Computed values

Ni5AsTeSe (Cmcm) was studied in DFT-LDA (remark: doubtful: it includes the strain energy of another functional's geometry), where its enthalpy of mixing ΔH$_{mix}$ from the I4/mmm end members Ni$_{5}$AsTe$_{2}$ and Ni$_{5}$AsSe$_{2}$ equals 0.622 meV per atom.